Computed values

GeSb₂Se₄(0001) surface (R3m) by r²SCAN+rVV10 → surface energy 0.18 J/m2
CaBr₄(201) surface (C2/m) by r2SCAN → surface energy 0.12 J/m2
LiSc3O4 (I4/mmm), (100) surface by r2SCAN → surface energy 1.18 J/m2
La₂GeAs(010) surface (Cmcm) by r2SCAN → surface energy 0.69 J/m2
Bi₄SrS₇(010) surface (Cm) by r²SCAN+rVV10 → surface energy 0.65 J/m2
NbV2C2 (R-3m), (0001) surface by r2SCAN → surface energy 2.28 J/m2
Au₆Ca₂Si₃(10-10) surface (R-3c) by r2SCAN → surface energy 0.83 J/m2
LaMg8Al4 (I4/mmm), (100) surface by r2SCAN → surface energy 0.79 J/m2
W3Mo4 (I4/mmm), (118) surface by r2SCAN → surface energy 3.51 J/m2
Sn₃GaSc₂(001) surface (Amm2) by r2SCAN → surface energy 0.73 J/m2
Hg₂Mg₃Se₅(101) surface (I-4m2) by r²SCAN+rVV10 (remark: may be polar) → surface energy 0.55 J/m2
SrPo (Fm-3m), (100) surface by r2SCAN → surface energy 0.31 J/m2
chalcopyrite SnCdP₂(102) surface by r²SCAN+rVV10 → surface energy 0.85 J/m2
Ba5Ir6O18 (Im-3), (110) surface by r2SCAN → surface energy 0.72 J/m2
chalcopyrite ZnGeAs₂(110) surface (I-42d) by r2SCAN → surface energy 0.71 J/m2
Ta₃Bi₇O₁₈(100) surface (C2/m) by r2SCAN → surface energy 0.75 J/m2
Ni₉MgLa₂(01-18) surface (R3m) by r2SCAN → surface energy 1.60 J/m2
zinc-blende CdS(211) surface (F-43m) by r2SCAN → surface energy 0.63 J/m2
KGaSb4 (Pnma), (103) surface by r²SCAN+rVV10 → surface energy 0.58 J/m2
Bi₂Au₂Ca₃(151) surface (Cmmm) by r2SCAN → surface energy 0.62 J/m2
Ag2CdGeTe3S (Cm), (11-2) surface by r²SCAN+rVV10 → surface energy 0.42 J/m2
Pd₄CsSb₁₂(110) surface (Im-3) by r2SCAN → surface energy 0.43 J/m2
tetragonal Mo5Si3 (I4/mcm), (211) surface by r2SCAN → surface energy 2.53 J/m2
PtNiSi₂(11-1) surface (P2₁/m), without spin polarization by r2SCAN → surface energy 1.45 J/m2